Computed values

hexagonal ZrTi5 (space group No. 189), (10-10) face, 8.9-Å-thick slab
functional: DFT (LDA)
electron work function: 3.44 eV

tetragonal TaPd8 (space group No. 139), (100) face, 16.5-Å-thick slab
functional: BLYP
electron work function: 4.31 eV

Sr2Cu3Al6, (10-10) film, about 13 Å thick (on the ordered crystal's own axes), with Au for the outermost Cu
functional: DFT-PBEsol
electron work function: 3.33 eV

L21 YCu2In, (110) face, 9.2-Å-thick slab
functional: r2SCAN+SOC
remark: doubtful: the cells may differ in a second way, such as a distortion that only some of them made, so their differences needn't come from the stated change
electron work function: 3.85 eV

tetragonal TiAgAl2 (space group No. 99), (110) face, 4.2-Å-thick slab
functional: hybrid DFT (HSE06)
electron work function: 4.17 eV

hexagonal YRu2 (space group No. 194), (10-10) face, 13.5-Å-thick slab
functional: r2SCAN+SOC
electron work function: 3.01 eV

tetragonal VRuAg2 (space group No. 129), (100) face, 8.8-Å-thick slab
functional: r2SCAN+SOC
electron work function: 4.19 eV

C14 Laves phase ScTc2 (space group No. 194), (10-10) face, 9.0-Å-thick slab
functional: hybrid DFT (HSE06)
electron work function: 3.56 eV